Simulation summary

compound  space group  functional  remark  enthalpy of formation [eV atom⁻¹]  experiment
Ca3GeO5  P-43m, cubic  r2SCAN+rVV10  -  -2.81  -
ScGaGe2O7  C2, monoclinic  r²SCAN  -  -2.32  -
Zn3HgS2Te2  P3m1, trigonal  r²SCAN  -  -0.53  -
InGa3N2As2  R3m  PBEsol+D3(BJ)  doubtful: it includes the strain energy of another functional's geometry  0.03  -
monoclinic As2Te3  -  HSE06+D3(BJ)  doubtful: it includes the strain energy of another functional's geometry  0.02  formation enthalpy = -37.656 kJ/mol (298.15 K)
MnGa2O4  I-4  DFT-LDA  -  -1.84  -
Zr2SnS3Se3  P3m1, trigonal  vdW-DF3-opt2  -  -1.18  -
PbCd2Se2S2  Fmm2, orthorhombic  GGA-PBEsol  -  -0.33  -
GaSi5  P-6m2  r2SCAN+SOC  -  0.63  -
Ga3PAsSb  C222, orthorhombic  GGA-PBEsol  -  -0.24  -
ZnBe2Se2Te  I-4m2, tetragonal  GGA-PBEsol  -  -0.58  -
Sn2CdAs2  R-3m, rhombohedral  HSE  -  -0.07  -
Zn3MgHg2S6  Cm, monoclinic  GGA-PBEsol  -  -0.69  -
Ga2Pt2YSr  P-3m1, trigonal  HSE  -  -1.06  -
InCu2LaO4  P-3m1, trigonal  rev-vdW-DF2  -  -1.80  -
Si2GeO6  Cc, monoclinic  DFT-LDA  doubtful: it includes the strain energy of another functional's geometry  -2.70  -
Zn2Si  Fm-3m, cubic  RPA@r2SCAN  -  0.15  -
Cu4Nb  I4/m, tetragonal  r2SCAN+rVV10  -  0.12  -
Sc2Au2SeS3  Cm, monoclinic  SCAN  doubtful: it includes the strain energy of another functional's geometry  -1.24  -
Pb5S2Se3  R3m, rhombohedral  r2SCAN+SOC  -  -0.41  -
CuMgNaF6  P312, trigonal  vdW-DF-C09  -  -2.56  -
Zr2NbSiC4  P3m1, trigonal  TM  doubtful: it includes the strain energy of another functional's geometry  -0.04  -
Cu3Si  Pmmm, orthorhombic  RPA@r2SCAN  doubtful: it includes the strain energy of another functional's geometry  0.04  Cu3Si (phase not stated): formation enthalpy = -13.6 kJ/mol
ZnMgSi2P4  I-4, tetragonal  rVV10  doubtful: it includes the strain energy of another functional's geometry  -0.38  -